Simulation summary

Q: What does r2SCAN give for tetragonal NiCu5Pt2 (I4/mmm, no. 139)?
A: The heat of formation is -0.1 eV atom⁻¹.